PBEsol with a finer k-mesh on r2SCAN+rVV10 geometries predicts that an orthorhombic (Pca2_1) Hf$_{0.5}$Zr$_{0.5}$O$_{2}$(111) ferroelectric capacitor with Ru(0001) electrodes at zero bias (6 cation planes thick, ordered alloy, hcp Ru strained to fit the film, abrupt single-domain model, polarization counted from cubic fluorite, with Mg in place of all the outermost cations and 1 O removed for each outermost cation at its top interface) (remark: not checked against measurements) has an areal energy difference ΔE/A (polarised up minus polarised down) of 0.00 J m⁻².